A Fe-on-Pt substitution in platinum dialuminide (PtAl2) (Fm-3m) was studied in RPBE on r2SCAN geometries, where its Fe site moment, m(Fe) equals 1.20 Bohr magnetons. Within DD-r2SCAN, a Co-on-Al substitution in rhombohedral lanthanum aluminum oxide (lowest-energy configuration for each charge state) (remark: rough, as the host's stress is far from linear; a doubtful electronic state; not checked against measurements) is found to have a relaxation volume in charge state +1 with the Fermi level at the valence band maximum of -0.6 Å^3 and a relaxation volume of the defect with charge +1, electron chemical potential at the CBM of -2.0 Å^3. Within DFT-r2SCAN, the (20-21)[1-210] symmetric tilt grain boundary in hcp Ru (pulled along its normal at 0 K with the lateral lattice held, 44-site bicrystal 2.7 Å across at its narrowest with boundaries 13 Å apart, 450 eV cutoff, strain counted from the clean bicrystal's length, tension positive) (remark: not fully relaxed) is found to have a σnn(ε = 21%) of 25.3 GPa. An O atom (bonded to 1 In and 2 Ga; 3.68 Å from the defect) at interstitial H (charge -1; as a hydroxyl; nearest metals In at 2.8 Å, In at 2.8 Å, In at 3.0 Å, In at 3.0 Å and In at 3.2 Å) in amorphous In-Ga oxide (In:Ga = 2:1) was studied in LAK on r2SCAN geometries (remark: such values missed their lab check; a learned potential made the glass; metals trap two of the electrons, and in HSE06 such forms are almost never as stable as charge +1; includes a lasting rearrangement of the glass), where its ¹⁷O quadrupole coupling constant (C_Q) equals 5.46 MHz. The etch step (*O)SiF3 + HF(g) → *OH + SiF4(g) (HF breaking the last Si-O back bond; once the site has reacted with 2 HF) on α-cristobalite SiO2(101) with 4.9 NH2 per nm² (1.63 nm² cell) was studied in HSE06-D3(BJ)//r2SCAN+rVV10 (remark: the surface is metastable, as it has a lower form), where its bottom of the slab's unoccupied states relative to vacuum at the end of the step, with any evolved gas removed equals -0.73 eV. an isolated Zn adatom at a close-packed step edge of Cu(100) was studied in DFT-PBEsol (remark: the same calculation in r2SCAN+rVV10 missed its lab check on metal adatoms), where its adsorption energy at the base of the step, with respect to an isolated atom (negative means binding) equals -1.998 eV. Within RPBE, an isolated In adatom on the bare TaC(100) surface (remark: the same calculation in r2SCAN+rVV10 missed its lab check on barriers) is found to have an adatom migration barrier for hopping in the most favourable direction of 0.156 eV. Within HSE06 on r2SCAN+rVV10 geometries, cerium-doped Hf0.5Zr0.5O2, antipolar orthorhombic phase (Pbca), dopant concentration 12.5% of cation sites (lattice-matched to the polar phase's (001) plane under 0% biaxial strain, own minimum-energy orientation, cation disorder from a single Hf14Zr14Ce4O64 SQS) (remark: not checked against measurements) is found to have a total energy relative to the ferroelectric orthorhombic (Pca2_1) film of 0.8 meV per formula unit. the wet-etch step in which HF in water breaks the Si-O bond of the SiO2 cluster model Si(OH)F2-OSiH3 (without additional explicit water molecules, etchant 1 mol L⁻¹, associative route) was studied in ωB97M-V/SMD//B3LYP-D4 (remark: this method missed its lab check), where its gas-phase electronic contribution to the activation free energy at 25 °C equals 74.6 kJ/mol, its continuum solvation contribution to the Gibbs energy of activation at 25 °C equals -15.6 kJ/mol, its zero-point component ΔE_ZPE of the Gibbs activation energy at 25 °C equals 3.3 kJ/mol, its thermal enthalpy contribution to ΔG‡ at 25 °C equals -3.9 kJ/mol and its entropy correction (-TΔS) to the Gibbs activation energy at 25 °C equals 36.5 kJ/mol. The band of the bend of NH bonded to Al and Hf (mixed with the Hf-N stretch of NH bonded to Al and Hf; the higher in wavenumber of 2 such; one mode per cell) at the reacting site after the step N-H* + HfCl4 → N-HfCl3* + HCl on AlN(10-10), with one NH2 on each top Al and one H on each top N (0.9 nm² cell) was studied in r2SCAN+rVV10 (remark: noisy force constants; the product may have lower forms), where its weight of the assigned motion in the band equals 75 %. Within optB86b-vdW on r2SCAN geometries, a Ta-on-Rh substitution in rhodium aluminide (RhAl) (Pm-3m) (remark: not checked against measurements) is found to have a dissolution energy of Ta with elemental bulk Ta and Rh as reference states of 3.30 eV. Re diffusion by exchange with a vacancy in iridium monosilicide (IrSi) (Pnma) (replacing iridium, paired with an iridium vacancy, b the shortest and c the longest axis) was studied in optB86b-vdW on r2SCAN geometries (remark: not checked against measurements; activation energies built on it missed their lab check), where its Em along [010] equals 2.75 eV, its upper limit on the migration energy for diffusion in all three dimensions equals 2.84 eV and its E_saddle,max (solute hops) − E_min (solute–vacancy pair) equals 2.82 eV. Within DFT-HSE06, an As-on-Se substitution in ordered Mg0.5Zn0.5Se (P-4m2) (alloy with ordered site occupancies) (remark: a charge may not be stable; a further charge may be stable; not checked against measurements) is found to have a most positive stable charge state of 4 e. The removal of one surface atom as SiBr4(g) on restructured form of adsorbate-free C54-TiSi2(001) after adsorbing 11.5 Br per nm² (A = 1.57 nm² per surface cell) was studied in RPBE//r2SCAN+rVV10 (remark: not checked against measurements; a rebuilt layer, which a real surface needn't reach; an upper bound), where its energy of removal at the most favourable site found, using surface ligands where any are needed equals -0.44 eV. The band of the Al-O stretch of OH bonded to two Al (one mode per cell) at the reacting site before the step O-HfCl3* + H2O → O-HfCl2(OH)* + HCl (earlier: HfCl4 binds at O-H and loses Cl as HCl) on hydroxylated α-Al2O3(0001) surface with 15.3 bridging OH groups per nm² (A_cell = 1.4 nm²) was studied in DFT-PBEsol (remark: not checked against measurements; less sure, as it couples to atoms that were held), where its per-cell infrared absorption intensity for light polarized normal to the surface equals 5.1 km/mol. Within rev-vdW-DF2, solid Fe(C7H5Cl2)(C5H5) (C7H5Cl2 has SMILES ClC(Cl)=C[c-]1cccc1) (molecular crystal, space group P21/c, Z = 4 in the primitive cell) is found to have a mean r(Fe–C) of 2.036 Å, an intermolecular d_min(C···H) of 2.62 Å, an intermolecular d_min(Cl···H) of 2.76 Å and a shortest intermolecular H···H distance of 2.19 Å. Within r2SCAN+rVV10//rev-vdW-DF2, the elementary step Rh(CH2CHCH2)3* → Rh(CH2CHCH2)2* + CH2CHCH2* on Rh(111) in the presence of 1.9 preadsorbed CH2CHCH2 per nm² (lateral cell area: 1.57 nm²) (remark: the same calculation in rev-vdW-DF2 missed its lab check on clean surfaces' barriers; the barrier may be far too high, as the path may not begin at the reactant's lowest pose; any barrier to entering the layer is left out; DFT didn't follow the whole path; the slab's lower magnetic state isn't used) is found to have a transition-state energy relative to the gas-phase reactant of -1.16 eV. Within DFT-r2SCAN, an O atom (bonded to 2 Ga and 1 Zn; 3.20 Å from the defect) at an O vacancy holding one H (charge +1; as H on metal; the missing O was bonded to 2 Ga and 1 Zn; nearest metals Ga at 1.6 Å, Ga at 2.0 Å, Zn at 2.5 Å, Zn at 3.1 Å and Zn at 3.3 Å) in a-Ga-Zn-O (cation ratio Ga:Zn = 1:1) (remark: such values missed their lab check; a learned potential made the glass) is found to have a ¹⁷O quadrupole coupling constant (C_Q) of -3.20 MHz and an asymmetry parameter of the nuclear quadrupole interaction of 0.77. Within binary-encounter-Bethe (BEB) theory on G0W0 levels//ωB97X-D3(BJ), gaseous Mn2(CO)10 (name: dimanganese decacarbonyl) (remark: not checked against measurements) is found to have a maximum total electron ionization cross section σ_max of 37.4 Å² and an incident electron energy at maximum ionization cross section of 96 eV. Within rev-vdW-DF2, ferromagnetic Ni(111) with one Ni atom at a depth of 4.0 Å replaced by Ta (remark: this method missed its lab check on pure metals) is found to have a Ta-for-Ni substitutional energy E_subst (reference states: pure solid Ta, pure ferromagnetic solid Ni) of -0.97 eV. Within DFT-r2SCAN, polar orthorhombic (Pca21) Hf0.5Zr0.5O2 with Y on 3.12% of the cation sites and F on 1.56% of the anion sites (stress-free, one Zr16Hf15YO63F SQS, monodomain, 1 = long axis, 3 = polarization direction with fluorite as the nonpolar reference) (remark: not checked against measurements) is found to have a C44 of 90 GPa, a C55 of 86 GPa and a C66 of 125 GPa. Within r2SCAN on r2SCAN+rVV10 geometries, the reaction As-Se + HCl → As-Cl + H-Se of one molecule with one As-Se bond in vitreous As2Se3 (3-bond average, typical sites) (remark: the same calculation in r2SCAN+rVV10 missed its lab check on reaction energies; a learned potential made the glass; many such bonds gave no path; at some sites it includes a lasting rearrangement of the glass) is found to have an energy change on reaction, starting from the free gas and the gas-free glass (negative when favoured) of 0.62 eV. the reaction Al(CH3CH(CH2)CH3)* → Al* + CH3CH(CH2)CH3* on Al/Ru-terminated RuAl(110) was studied in harmonic transition-state theory on rev-vdW-DF2 (remark: this method missed its lab check on barriers), where its log10 of the forward rate coefficient in s⁻¹ at 200 °C equals 3.9, its log10 of the forward rate coefficient in s⁻¹ at 300 °C equals 5.4, its log10 of the forward rate coefficient in s⁻¹ at 400 °C equals 6.4 and its common logarithm of the rate constant of the back reaction in s⁻¹ per site, at 300 °C and unit coverages equals 6.4. Within RPBE + transition-state theory with a kT/h prefactor, an undercoordinated O with one Al neighbor near the interface of amorphous Al2O3 on monolayer MoS2 (0.9 Å into the amorphous Al2O3 from interface 2, total charge 0, reaction: O-H → bare O + H on a nearby anion) (remark: one path at one site in one model; a route with other bond changes is lower; not checked against measurements) is found to have a log10 of the zero-point-energy-corrected forward reaction frequency in Hz (s⁻¹) at 125 °C of -24.6, a log10 of the zero-point-energy-corrected forward reaction frequency in Hz (s⁻¹) at 400 °C of -9.1, a base-10 logarithm of the reverse rate constant (s⁻¹) including zero-point energy at 125 °C of 10.8 and a base-10 logarithm of the reverse rate constant (s⁻¹) including zero-point energy at 400 °C of 11.9.